[DFT (r2SCAN)] thortveitite-type Mn2P2O7, (100) biaxial strain, ε_∥ = +1%, ε_⊥ = 0: largest spin moment on one atom = 4.576 μB